DFT results

1. Ni4UAs2 (space group P4_2/mnm), C_i defect: DFT (r2SCAN) single-atom carbon binding energy in the host -1.87 eV, volume occupied by a single inserted C atom 10.9 Å^3, Δμ_tot of the cell upon incorporation of a single C atom 0.21 Bohr magnetons
2. Fe6CoAu2 (space group P4/nmm): DFT (r2SCAN) ρ 11.20 g cm⁻³, formation energy with respect to competing phases 10 meV/atom, atomization energy per atom 4.45 eV atom⁻¹, D(E_F) 0.39 per eV per atom
3. Ta3NbO4(AsO4)4 (space group P21), neutral O vacancy, O-rich: DFT (r2SCAN) formation energy 2.11 eV
4. AuPtMg2 (space group P4/mmm): DFT (r2SCAN) ρ 11.13 g cm⁻³, formation energy with respect to competing phases 20 meV/atom, atomization energy per atom 3.87 eV atom⁻¹, D(E_F) 0.26 per eV per atom